C5Si4Ti2 (space group No. 166) by rVV10 → unit-cell edge length a 3.065 Å, c-axis length 44.71 Å, crystallographic density Dx 3.672 g/cm3, mean nearest-neighbour (NN) spacing 1.959 Å
CdMgO6Zn4 (space group No. 156), ε_biax = +1.6% in the (0001) plane by PBE → unit-cell edge length a 3.382 Å, c-axis length 15.99 Å, crystallographic density Dx 5.179 g/cm3, mean nearest-neighbour (NN) spacing 2.015 Å, distance from zinc to the closest atom in its first coordination shell 1.988 Å, maximum first-shell bond length around zinc 2.039 Å
HoVB3C (space group Pbam) by PBE → unit-cell edge length a 5.817 Å, unit-cell parameter b 11.03 Å, c-axis length 3.577 Å
F12GaRb4V (space group No. 164), [0001] axis strained uniaxially by -1.5% by PBEsol → unit-cell edge length a 5.923 Å, crystallographic density Dx 3.761 g/cm3, mean nearest-neighbour (NN) spacing 2.048 Å, distance from rubidium to the closest atom in its first coordination shell 2.676 Å, maximum first-shell bond length around rubidium 2.965 Å, average strain perpendicular to the loading direction 0.171 %
SnMoS2Se2 (space group P3m1), +0.8% biaxial strain in the (0001) plane by PBE+D3(BJ) → unit-cell edge length a 3.460 Å, c-axis length 12.12 Å, crystallographic density Dx 5.771 g/cm3, mean nearest-neighbour (NN) spacing 2.560 Å, distance from tin to the closest atom in its first coordination shell 2.577 Å, maximum first-shell bond length around tin 2.689 Å
NaCl-type barium sulfide by r2SCAN → unit-cell edge length a 6.422 Å, crystallographic density Dx 4.249 g/cm3, mean nearest-neighbour (NN) spacing 3.211 Å, distance from barium to the closest atom in its first coordination shell 3.211 Å, maximum first-shell bond length around barium 3.211 Å [measured: a = 6.36 Å (NaCl type (B1)), density 4.25 g/cm³ (cubic, 298 K)]
ZrTi2Si3O12 (space group P1) by PBEsol → unit-cell edge length a 5.425 Å, unit-cell parameter b 5.864 Å, c-axis length 9.277 Å, crystallographic density Dx 2.610 g/cm3, mean nearest-neighbour (NN) spacing 1.683 Å
InN2OTa (space group No. 12) by PBEsol → unit-cell edge length a 7.732 Å, unit-cell parameter b 7.872 Å, c-axis length 5.377 Å, crystallographic density Dx 9.317 g/cm3, mean nearest-neighbour (NN) spacing 2.055 Å, interaxial angle β in the conventional cell 132.2 °
Ca2O6SnZr (space group No. 225), pressure: 10 GPa by PBEsol → unit-cell edge length a 7.971 Å, crystallographic density Dx 5.064 g/cm3, mean nearest-neighbour (NN) spacing 2.150 Å, distance from zirconium to the closest atom in its first coordination shell 2.005 Å, maximum first-shell bond length around zirconium 2.005 Å, relative change in volume ΔV/V0 -5.216 %
PdPtV6 (space group No. 200) by PBEsol → unit-cell edge length a 4.752 Å, crystallographic density Dx 9.395 g/cm3, mean nearest-neighbour (NN) spacing 2.439 Å, distance from palladium to the closest atom in its first coordination shell 2.658 Å, maximum first-shell bond length around palladium 2.658 Å
AlGaO3 (space group No. 8), [001] axis strained uniaxially by -1% by PBEsol → unit-cell edge length a 12.13 Å, unit-cell parameter b 2.982 Å, c-axis length 5.665 Å, crystallographic density Dx 4.823 g/cm3, mean nearest-neighbour (NN) spacing 1.824 Å, distance from gallium to the closest atom in its first coordination shell 1.821 Å
cubic niobium carbide by PBEsol → unit-cell edge length a 4.448 Å, crystallographic density Dx 7.918 g/cm3, mean nearest-neighbour (NN) spacing 2.224 Å [measured: a = 4.461 Å (γ, fcc (rock-salt)), density 7.82 g/cm³ (face-centred cubic)]
2H-PbI2 (space group P-3m1), -2.4% biaxial strain in the (0001) plane by PBE+D3(BJ) → unit-cell edge length a 4.449 Å, c-axis length 7.137 Å, crystallographic density Dx 6.257 g/cm3, mean nearest-neighbour (NN) spacing 3.225 Å, distance from iodine to the closest atom in its first coordination shell 3.225 Å, maximum first-shell bond length around iodine 3.225 Å [measured: unstrained PbI2 (2H, P-3m1): density 6.16 g/cm³; unstrained PbI2 (P-3m1): a = 4.54 Å]
NiAs-type nickel(II) telluride by PBEsol → unit-cell edge length a 3.973 Å, c-axis length 5.174 Å, crystallographic density Dx 8.748 g/cm3, mean nearest-neighbour (NN) spacing 2.610 Å, distance from nickel to the closest atom in its first coordination shell 2.587 Å, maximum first-shell bond length around nickel 2.633 Å [measured: a = 3.96, c = 5.37 Å (NiAs type (B8)), density 8.5 g/cm³ (NiAs type, X-ray density, X-ray powder diffraction)]
TmEu2Ir3Ga8 (space group Immm) by PBE+U → unit-cell edge length a 4.285 Å, unit-cell parameter b 9.679 Å, c-axis length 12.89 Å
KO2STa (space group No. 123), pressure: 10 GPa by PBE → unit-cell edge length a 3.968 Å, c-axis length 4.810 Å, crystallographic density Dx 6.229 g/cm3, mean nearest-neighbour (NN) spacing 2.233 Å, distance from tantalum to the closest atom in its first coordination shell 1.984 Å, maximum first-shell bond length around tantalum 1.984 Å